r2SCAN run on amorphous In-Ga-Zn oxide (In:Ga:Zn = 2:3:1), H atom (neighbours Ga at 1.59 Å (which has 3 O), In at 1.86 Å (5 O); nearest O at 2.64 and 2.64 Å) at an O vacancy holding one H (charge -1; as H on metal; the missing O was bonded to 2 In and 1 Ga; nearest metals Ga at 1.8 Å, In at 2.2 Å, In at 2.2 Å, Ga at 3.4 Å and In at 3.5 Å) (remark: such values missed their lab check, which had only other elements; a learned potential made the glass; it may ionize in a larger cell; metals trap two of the electrons, and in HSE06 such forms are almost never as stable as charge +1; includes a lasting rearrangement of the glass) finished: electric quadrupole coupling constant C_Q of the ²H nucleus = 0.110 MHz, asymmetry η_Q of the quadrupole coupling tensor = 0.08
r2SCAN run on amorphous InGaZnO4, Ga atom (bonded to 4 O; 3.50 Å from the defect) at an O vacancy (charge +2; the missing O was bonded to 1 In, 1 Ga and 2 Zn; nearest metals Ga at 2.0 Å, Zn at 2.1 Å, Zn at 2.2 Å, In at 2.4 Å and Ga at 3.5 Å) (remark: not checked against measurements; a learned potential made the glass; without the cell's charged background, about 0.2 eV higher per unit of positive charge; with the core hole its sign may differ) finished: Ga 1s binding energy shift in the initial-state approximation, relative to the Ga mean in the pristine film = 0.22 eV, initial-state ΔBE(Ga 1s) vs. the same atom without the defect = 0.17 eV
r2SCAN+rVV10 run on polar orthorhombic (Pca21) Hf0.5Zr0.5O2 with Cr on 6.25% of the cation sites and compensating vacancies on 1.56% of the O sites, stress-free, one quasi-random Hf15Zr15Cr2O63 cell, uniform polarization reversal with the polar and spacer layers swapping roles finished: average anion displacement relative to the cations = 0.509 angstrom, path-averaged effective charge of an anion = -1.94 e
rev-vdW-DF2 run on Cu-for-B substitution in a suspended h-BN monolayer finished: most stable charge state for E_F at midgap = 0.00 e